DFT-r2SCAN predicts that Pca2_1 Hf0.5Zr0.5O2:(La,Sc) with 3.12% La and 3.12% Sc on the cation sublattice and 1.56% charge-compensating V_O on the O sublattice (stress-free, one quasi-random Hf15Zr15LaScO63 cell, uniform polarization reversal with oxygen crossing the cation planes, through Pbcm) (remark: the same calculation in r2SCAN+rVV10 missed its lab check; real films switch at far lower fields) has an intrinsic coercive field from the maximum slope of the switching path, forward of 16.9 MV/cm and an intrinsic coercive field for backward switching, from the steepest slope of the energy path of 17.0 MV/cm.
DD-r2SCAN predicts that the In_Ga defect in beta-gallia (space group C2/m, No. 12) (in its lowest form at each charge) (remark: not checked against measurements) has a defect relaxation volume for q = 0 of 8.4 Å^3, a dE_f/dε for biaxial strain in the (001) plane, tension positive, q = 0 of -156 meV/% and a strain coefficient of the formation energy for uniaxial stress along [100], tension positive, charge state q = 0 of -33 meV/%.
DFT-PBEsol predicts that interstitial F diffusion in tetragonal rutile stannic oxide (path: the lowest for long-range travel along one line, charge -1) (remark: not checked against measurements) has a migration energy ΔE_m of 0.11 eV, an activation volume for migration (positive when the barrier increases with pressure) of 0.7 Å^3, a biaxial strain sensitivity of the activation energy for migration, (001) plane, tension positive of -8 meV/%, a lower limit over orientations of the slope of hopping barrier versus tensile strain, uniaxial loading along [100] of -38 meV/% and a max. dE_m/dε over orientations (uniaxial stress ∥ [100], tensile ε > 0) of 35 meV/%.
DFT-r2SCAN gives a Zn atom (bonded to 4 O; 3.21 Å from the defect) at an O vacancy holding one H (charge +1; as H on metal; the missing O was bonded to 3 In and 1 Zn; nearest metals In at 1.9 Å, Zn at 2.0 Å, In at 2.5 Å, In at 3.1 Å and Zn at 3.5 Å) in amorphous oxide with a metal composition of In:Ga:Zn = 4:2:3 (remark: such values missed their lab check; a learned potential made the glass) a C_Q (e²qQ/h) of ⁶⁷Zn of 14.4 MHz and an EFG tensor asymmetry of 0.55.